{"compound": "Ge3MoO8", "space_group": "C2/m, no. 12", "method": "r2SCAN", "magnetic moment per atom [μ_B/atom]": 0.00}